Tl2K3RbI6 [C2] / HSE (remark: doubtful: it includes the strain energy of another functional's geometry) / mixing energy relative to K2TlI3 and Rb2TlI3 in the Immm structure 0.745 meV atom⁻¹